Computed values

oxygen on a monolayer of V on Ir(111) by PET-MAD (a learned potential) => energy of adsorption of oxygen at 1/4 ML surface coverage -6.56 eV, oxygen adsorption energy for the coverage step from 1/4 to 1/2 ML -6.24 eV, adsorption energy of oxygen on increasing the coverage from 1/2 to 1 ML -5.22 eV, wavenumber of the perpendicular mode of adsorbed O at 1/4 ML 512 cm⁻¹
oxygen on a monolayer of Pd on Ru(0001), after 1 L of O2 at 450 K by the mean of r2SCAN and BEEF-vdW => differential E_ads(O) at final coverage -0.765 eV, mean adsorption energy of oxygen -0.759 eV
O_ads on (0001)-oriented Sc by r2SCAN (our DFT code, four layers) => energy of adsorption of oxygen at 1/4 ML surface coverage -6.84 eV, Δφ(θ = 1/4 ML) -0.037 eV, wavenumber of the perpendicular mode of adsorbed O at 1/4 ML 285 cm⁻¹
insertion of BCl into the H₃Si–SiH₂Cl bond by CCSD(T) at the basis limit => energy of the insertion transition state relative to the free reactants 28.39 kJ/mol, Δ_rE -216.64 kJ/mol, singlet-triplet energy gap ΔE_ST of the attacker 247.59 kJ/mol
the insertion of CHF into H3C-SiH2CH3 by CCSD(T) at the basis limit => energy of the insertion transition state relative to the free reactants 20.42 kJ/mol, Δ_rE -327.58 kJ/mol, singlet-triplet energy gap ΔE_ST of the attacker 66.52 kJ/mol
Σ13(510) GB in Ir (configuration 2) containing a monovacancy at the compressed site by PET-MAD (a learned potential) => average segregation energy per defect -2.20 eV, GB energy 1.71 J/m^2, excess volume V_ex 0.361 Å
oxygen on V(110), after 300 L of O2 at 250 K by PET-MAD (a learned potential) => differential E_ads(O) at final coverage -3.83 eV, mean adsorption energy of oxygen -5.56 eV
adsorbed oxygen on a single-layer Co skin on Pd(111) (slab strained by -2.5%) by r2SCAN (VASP) => energy of adsorption of oxygen at 1/4 ML surface coverage -3.20 eV, oxygen adsorption energy for the coverage step from 1/4 to 1/2 ML -2.51 eV, Δφ(θ = 1/4 ML) 0.65 eV, wavenumber of the perpendicular mode of adsorbed O at 1/4 ML 470 cm⁻¹
sample 2 of the contact of amorphous Ni₀.₅₀Si₀.₅₀ on silicon with Si replaced by Sn at plane 4, site 1 (4 Si neighbours) by HSE06+SOC => E_seg relative to the bulk 0.265 eV, electron SBH shift -0.0616 eV
Ga_Ge in the film at the a-Ti₀.₅₀Ge₀.₅₀/Ge interface (sample 1, site 7, neighbors: 7 Ti, 1 Ge) by a tunnelling model on HSE06+SOC => common logarithm of the specific contact resistance ρ_c in Ω·cm² -9.02
O/Ru(0001) after exposure to 3 L of O₂ at 400 K by kinetic Monte Carlo on PET-MAD (a learned potential) => oxygen coverage 0.51 ML
O2 on W(110), with oxygen at 3/4 ML by BEEF-vdW (Quantum ESPRESSO) => activation energy for O₂ dissociation 0.00 eV, energy of dissociative adsorption of O₂ -7.02 eV
B for Ge in plane 1 (site 3, with 3 Ti, 1 Ge and 2 Si as neighbours) at a contact of amorphous Ti0.62(Si,Ge)0.38 on Si0.5Ge0.5, sample 3 by r2SCAN (VASP, relaxed) => E_seg relative to the bulk 0.13 eV, electron SBH shift 0.0287 eV, volume change on adding the dopant -9.59 Å^3
sample 14 of the contact of amorphous Ti₀.₅₀Si₀.₅₀ on silicon with Si replaced by Sb at plane 3, site 4 (4 Si neighbours) by r2SCAN meta-GGA => volume change on adding the dopant 10.0 Å^3, energy retained once the dopant has been removed 0.00047 eV, residual volume change after dopant removal (absolute value) 0.16 Å^3
oxygen on a monolayer of Be on Ru(0001) at -4.5% strain by PET-MAD (a learned potential) => energy of adsorption of oxygen at 1/4 ML surface coverage -6.02 eV, oxygen adsorption energy for the coverage step from 1/4 to 1/2 ML -5.58 eV, adsorption energy of oxygen on increasing the coverage from 1/2 to 1 ML -6.52 eV, wavenumber of the perpendicular mode of adsorbed O at 1/4 ML 537 cm⁻¹
sample 3 of the contact of amorphous Co₀.₅₀Si₀.₅₀ on silicon with Si replaced by B at plane 4, site 1 (4 Si neighbours) by r2SCAN (VASP, relaxed, k points: 4) => E_seg relative to the bulk -0.246 eV, electron SBH shift 0.704 eV, volume change on adding the dopant -9.78 Å^3
Si-doped Cu Σ3(111) GB (substitution at the open site, vacancy at the compact site, 3-fold cell) by r2SCAN (CP2K, on a learned potential's structure) => area-specific resistance (ASR) 0.4001 fΩ m²
a Σ13(320) grain boundary in Cu with S for its roomy atom by r2SCAN meta-GGA => average segregation energy per defect -0.92 eV, excess volume V_ex 1.10 Å, area-specific resistance (ASR) 0.7347 fΩ m²
O/Os(0001) after exposure to 100 L of O₂ at 300 K by PET-MAD (a learned potential) => differential E_ads(O) at final coverage -2.24 eV, mean adsorption energy of oxygen -2.95 eV
Ru (101̄1) GB decorated with O on the contracted substitutional site by PET-MAD (a learned potential, grain ang: 18, relaxed ang: 13) => average segregation energy per defect -1.16 eV, GB energy -1.01 J/m^2, excess volume V_ex 0.688 Å
sample 1 of the contact of amorphous Ti₀.₅₀Ge₀.₅₀ on germanium with Ge replaced by S at plane 2, site 2 (4 Ge neighbours) by a tunnelling model on r2SCAN (VASP, relaxed) => common logarithm of the specific contact resistance ρ_c in Ω·cm² -9.57
W Σ3(112) GB with interstitial B (site 1) and substitutional Si (small-volume site) in a 2× supercell by PET-MAD (a learned potential) => average segregation energy per defect -0.825 eV, GB energy -0.337 J/m^2, excess volume V_ex 0.881 Å
oxygen on the (111) face of aluminum subjected to -4.5% strain by the mean of r2SCAN and BEEF-vdW => energy of adsorption of oxygen at 1/4 ML surface coverage -4.37 eV, oxygen adsorption energy for the coverage step from 1/4 to 1/2 ML -4.37 eV, adsorption energy of oxygen on increasing the coverage from 1/2 to 1 ML -4.63 eV, Δφ(θ = 1/4 ML) 0.04 eV, wavenumber of the perpendicular mode of adsorbed O at 1/4 ML 428 cm⁻¹, E(swapped) − E(unswapped) for the top two layers under oxygen 0.00 eV atom⁻¹
oxygen on the (110) face of tantalum subjected to -3% strain by BEEF-vdW (Quantum ESPRESSO, free layers: 2, layers: 4) => energy of adsorption of oxygen at 1/4 ML surface coverage -4.65 eV, Δφ(θ = 1/4 ML) -0.19 eV